r²SCAN predicts that an O atom (bonded to 4 In; 3.58 Å from the defect) at an O vacancy holding one H (charge -1; as H on metal; the missing O was bonded to 4 In; nearest metals In at 1.8 Å, In at 2.1 Å, In at 2.5 Å, In at 2.5 Å and Ga at 3.4 Å) in amorphous In-Ga-Zn oxide (In:Ga:Zn = 4:1:1) (remark: such values missed their lab check; a learned potential made the glass; it may ionize in a larger cell; metals trap two of the electrons, and in HSE06 such forms are almost never as stable as charge +1) has a nuclear quadrupole coupling constant C_Q of ¹⁷O of 2.01 MHz and an electric field gradient asymmetry parameter of 0.43.